Calculated properties

crystal  symmetry  method  result
orthorhombic CuMn2F6  Pbcn  r2SCAN+U  theoretical lowest direct bandgap 0.64 eV
orthorhombic GdRhBe  Pnma  DFT-PBE  magnetization M 0.00 Bohr magnetons per atom
LiCaBi  P4/nmm  DFT-r2SCAN  magnetization M 0.00 Bohr magnetons per atom
monoclinic Li2MnCrO4  C2/c  PBE+U  formation energy from the elements -2.22 eV/atom